Task: estimate the ωB97X-D3(BJ) result for the gas-phase ligand exchange PtH(CH3)2Cp + AlH3 → PtH2(CH3)Cp + AlH2(CH3).
Answer: new Pt–H bond length in the first product 1.54 Å, Mayer bond order (MBO) of the newly formed Pt–H bond in the first product 0.88, partial atomic charge (Hirshfeld) on Pt in product 1 0.34 e, r(Al–C) for the bond formed in the second product 1.95 Å, Mayer bond order (MBO) of the newly formed Al–C bond in the second product 1.07 and Hirshfeld (stockholder) charge on the second product's Al atom 0.52 e

Q: What does ωB97X-D3(BJ) give for the homogeneous gas-phase protolytic reaction between PtH₃F₃ and H₂ producing PtH₄F₂ and HF (remark: a species has a lower, rearranged form; a species is a high-lying triplet, not what would really form)?
A: The new Pt–H bond length in the first product is 1.61 Å, the Mayer bond order (MBO) of the newly formed Pt–H bond in the first product is 0.74 and the partial atomic charge (Hirshfeld) on Pt in product 1 is 0.53 e.